Calculated properties

formula	symmetry	theory	ΔE_f [eV atom⁻¹]
Hf3Si3N8	Imm2	LDA	-1.44
SrMgH4	P4/mmm	PBE	-0.24
SnSi3O8	Immm	r2SCAN	-2.53
Sr2SbNbO6	Pmm2	MACE-MPA-0 (machine-learned potential)	-2.48